[HSE06+SOC] calcium bismuth oxide (CaBi4O9) (space group P2/c), valence-band holes: maximum PF/τ at room temperature = 9.6 ×10¹⁰ W/(m K² s), maximum PF/τ at 600 K = 17 ×10¹⁰ W/(m K² s), maximum PF/τ at 900 K = 22 ×10¹⁰ W/(m K² s)